First-principles data

cobalt sesquioxide (Co2O3) (Pbcn), (111) facet, non-spin-polarized; r2SCAN+U; γ_surf: 2.57 J m⁻²
GaTiO3F (P4/m), (110) surface; r2SCAN; E_vac − E_VBM: 7.86 eV
KSbTe2 (Fd-3m); r2SCAN+rVV10; net spin moment: 0.00 μB/atom
Li3AcN2 (lithium actinium nitride) (Ia-3); HSE06; calculated band gap: 1.85 eV
ZrCoBi (F-43m); r2SCAN; mean atomic volume: 19.7 Å^3/atom
CsRb3MgI6 (cesium rubidium magnesium iodide) (R-3c); r2SCAN+rVV10; mean atomic volume: 44.4 Å^3/atom
ThZrBi intermetallic (C2/m); r2SCAN+rVV10; mean atomic volume: 28.8 Å^3/atom
Ti28CsB32O8N8 (P-6m2); r2SCAN+rVV10; mean atomic volume: 10.1 Å^3/atom
barium ferrate(VI) (BaFeO4) (Pnma); r2SCAN; net spin moment: 0.00 μB/atom
ScZrAgGa (F-43m); r2SCAN; formation enthalpy: -0.38 eV atom⁻¹
SrPdTe (strontium palladium telluride) (P2_13); HSE06; calculated band gap: 1.03 eV
Gd2RuO6 (gadolinium ruthenium oxide) (P2_12_12_1); HSE06; calculated min. direct gap: 1.46 eV
Sn2GeO6 (P21/c); r2SCAN+rVV10; formation enthalpy: -1.89 eV atom⁻¹
SiC3 (I-42d); r2SCAN; net spin moment: 0.00 μB/atom
Ti3O (titanium oxide) (Cmmm), (310) facet; r2SCAN; γ_surf: 2.39 J m⁻²
indium thiobromide (InSBr) (R3m), (0001) facet; r2SCAN+rVV10; γ_surf: 0.15 J m⁻²
Ti4CuGa11 intermetallic (I4/mmm); r2SCAN; D_calc: 7.07 g/cc; energy relative to competing phases: 23 meV/atom; atomization energy per atom: 3.74 eV atom⁻¹; D(E_F): 0.33 per eV per atom
Ru3Si (ruthenium silicide) (P4/mmm), (001) facet; r2SCAN; workfunction: 4.66 eV
SnTa2O6 (P21/m); HSE06; calculated min. direct gap: 4.13 eV
Cs4MgS3 (cesium magnesium sulfide) (P2_1); r2SCAN+rVV10; formation enthalpy: -1.40 eV atom⁻¹
La3ScO6 (lanthanum scandium oxide) (R-3); r2SCAN; mean atomic volume: 16.5 Å^3/atom
PdMgTeO6 (P321); r2SCAN; mean atomic volume: 10.7 Å^3/atom
CdAl2Se2S2 (R-3m); the study of doping limits (r2SCAN+rVV10, against HSE06's band edges); lowest Fermi level attainable by p-type doping, referenced to the VBM: 1.41 eV; n-type dopability limit below the conduction-band minimum (CBM): 0.66 eV; min(n-type doping limit below CBM, p-type doping limit above VBM): 0.66 eV
PrNi4Ru intermetallic (Cmmm), (221) facet; r2SCAN; workfunction: 3.76 eV
La2Ni2Zn intermetallic (Immm), (011) facet, non-spin-polarized; r2SCAN; workfunction: 2.45 eV
BaAu2O4 (I41/a); r2SCAN; formation enthalpy: -1.21 eV atom⁻¹
Cs2CuNbTe4 (cesium copper niobium telluride) (Fddd); r2SCAN+rVV10; formation enthalpy: -0.82 eV atom⁻¹
Ba12HgPt5O18 (P-1); HSE06; calculated band gap including spin-orbit coupling: 1.23 eV; D_calc: 8.06 g/cc
NaGaO2 (Pna21); r2SCAN; formation enthalpy: -2.06 eV atom⁻¹
ordered Mg0.5Hg0.5GeP2 (I-4); an optimally tuned hybrid (PBE-based); short-range HFX fraction α_SR (tuned): 21.6 %; second central moment of the Wannier function used in the tuning procedure: 1.92 Å²
Ni6PtO8 (nickel platinum oxide) (Fm-3m); r2SCAN+U; bulk modulus B_0: 177 GPa
Ca2AuBi intermetallic (Fm-3m); r2SCAN; modulus of elasticity in shear: 26 GPa; E-modulus: 66 GPa